Calculated properties

non-crystalline InGaZnO4 formed by cooling at 3 kelvin per picosecond, O atom (neighbours Ga at 1.83 Å (which has 4 O), Zn at 1.92 Å (4 O), Zn at 1.93 Å (4 O)), defect-free, quenched sample 1 by LAK ΔSCF on r2SCAN geometries (remark: not checked against measurements; a learned potential made the glass) => core-level O 1s binding-energy shift (relative to its element's mean in the defect-free film) -0.19 eV
OH-terminated α-cristobalite SiO2(101) bearing 4.9 single Si–OH groups per square nanometer, O atom (in Cl3H2HfO3Zr; bonded to Zr and Hf) of the adsorbed product of the step Hf-O-H* + ZrCl4 → Hf-O-ZrCl3* + HCl (earlier: HfCl4 binds at O-H and loses Cl as HCl, then H2O replaces the grafted group's Cl with OH, releasing HCl (three times)), coverage 0.61 per nm² by PBEsol ΔSCF on r2SCAN+rVV10 geometries (remark: not checked against measurements; the product may have lower forms) => core-level O 1s binding-energy shift (relative to O bonded to 2 H in gaseous H2O) -3.37 eV